Computed values

| crystal | case | theory | remark | surface charge-pair formation energy E_f with respect to the clean film (per pair, HF in, H2O out, favorable if negative) [eV] |
|---|---|---|---|---|
| a free-standing (101) film of 8 cation layers cut from polar orthorhombic (Pca21) ZrO2 | polar axis c, 1×2 cell, with 1 × (F⁻ added on the positive face and O replaced by F on the negative face) per 74 Å² cell | PBEsol on r2SCAN+rVV10 geometries | not checked against measurements; includes the effect of the field from its faces' net charge; the bare film is only metastable | -4.714 |